Computed values

formula, symmetry, case, theory, result, expt.
Li2TcBr6, C2/m, -, r2SCAN+rVV10, mass per unit volume 4.37 g cm⁻³; energy above the convex hull of competing phases 133 meV per atom; cohesion energy 3.07 eV per atom; D(EF) 0.19 per eV per atom, -
orthorhombic CoNa₂O₃, No. 63, -, r2SCAN, mass per unit volume 3.56 g cm⁻³; energy above the convex hull of competing phases 50 meV per atom; cohesion energy 3.99 eV per atom, -
tetragonal MnNbO₄, No. 109, -, PBE+U, mass per unit volume 5.04 g cm⁻³, "MnNbO4 (rutile, P42/mnm): density 5.02 g/cm³ (293 K, pycnometry)"
RbFe2OF5, Imma, -, r2SCAN+U, mass per unit volume 3.66 g cm⁻³; energy above the convex hull of competing phases 67 meV per atom, -
diaspore-type FFeHO, -, -, r2SCAN, mass per unit volume 3.90 g cm⁻³; energy above the convex hull of competing phases 49 meV per atom; cohesion energy 4.28 eV per atom, -
PbBeO2, C2221, -, r2SCAN+rVV10, mass per unit volume 7.67 g cm⁻³; cohesion energy 5.06 eV per atom, -
2H-MoTe2, P63/mmc, -, r2SCAN+rVV10, mass per unit volume 7.57 g cm⁻³; energy above the convex hull of competing phases -79 meV per atom; cohesion energy 3.98 eV per atom, "density 7.7 g/cm³, cohesive energy 4.05 eV per atom (heats of formation)"
triclinic AsO₆Rb₂V, No. 2, -, r2SCAN, mass per unit volume 3.27 g cm⁻³; cohesion energy 4.70 eV per atom, -
rhombohedral AsHfLuSe, No. 160, -, r2SCAN, mass per unit volume 9.94 g cm⁻³; energy above the convex hull of competing phases 185 meV per atom; cohesion energy 5.42 eV per atom; D(EF) 0.44 per eV per atom, -
orthorhombic CoNa₂Se₂, No. 72, -, r2SCAN, mass per unit volume 3.81 g cm⁻³; cohesion energy 3.29 eV per atom, -
monoclinic O₄PbTa, No. 9, -, r2SCAN+rVV10, mass per unit volume 9.60 g cm⁻³; energy above the convex hull of competing phases 69 meV per atom; cohesion energy 6.10 eV per atom, -
monoclinic CsLuS₄Sn, No. 4, -, r2SCAN+rVV10, mass per unit volume 4.66 g cm⁻³; energy above the convex hull of competing phases 45 meV per atom; cohesion energy 4.43 eV per atom, -
α-zirconium nitride iodide, -, -, r2SCAN+rVV10, mass per unit volume 5.30 g cm⁻³; energy above the convex hull of competing phases -130 meV per atom; cohesion energy 5.74 eV per atom, "density 5.31 g/cm³ (FeOCl type, X-ray density, X-ray powder diffraction)"
cubic C₄Ta₃V, No. 221, ISPIN = 1, r2SCAN, mass per unit volume 12.48 g cm⁻³; cohesion energy 8.00 eV per atom; D(EF) 0.43 per eV per atom, -
K3Mo6Te6F, P-6m2, -, r2SCAN+rVV10, mass per unit volume 5.18 g cm⁻³; cohesion energy 4.23 eV per atom, -
monoclinic BrCl₂V, No. 12, -, PBE, mass per unit volume 2.80 g cm⁻³; energy above the convex hull of competing phases 1 meV per atom; cohesion energy 3.57 eV per atom; D(EF) 0.65 per eV per atom, -
cubic CrF₆KTl₂, No. 225, -, r2SCAN, mass per unit volume 5.99 g cm⁻³; energy above the convex hull of competing phases -18 meV per atom; cohesion energy 4.05 eV per atom, -
orthorhombic Co₂Cs₂O₅, No. 41, -, r2SCAN+U, mass per unit volume 3.98 g cm⁻³, -
trigonal As₂BaCdLi₂, No. 156, -, r2SCAN, mass per unit volume 4.99 g cm⁻³; energy above the convex hull of competing phases -16 meV per atom; cohesion energy 2.93 eV per atom, -
monoclinic lithium strontium vanadate (LiSrVO₄), No. 14, -, r2SCAN, mass per unit volume 3.67 g cm⁻³; energy above the convex hull of competing phases 19 meV per atom; cohesion energy 5.66 eV per atom, -
triclinic Ag₂BrITe₄, No. 1, -, r2SCAN+rVV10, mass per unit volume 5.93 g cm⁻³; energy above the convex hull of competing phases 11 meV per atom; cohesion energy 2.59 eV per atom, -
monoclinic silver diphosphide (AgP₂), No. 14, -, r2SCAN+rVV10, mass per unit volume 5.04 g cm⁻³; energy above the convex hull of competing phases -4 meV per atom; cohesion energy 3.46 eV per atom, density 5.01 g/cm³
monoclinic calcium metavanadate (CaV₂O₆), No. 12, -, r2SCAN, mass per unit volume 3.10 g cm⁻³; energy above the convex hull of competing phases -15 meV per atom; cohesion energy 5.98 eV per atom, -
tetragonal BiCl₄Li, No. 88, -, r2SCAN, mass per unit volume 4.16 g cm⁻³; energy above the convex hull of competing phases 19 meV per atom; cohesion energy 2.95 eV per atom, -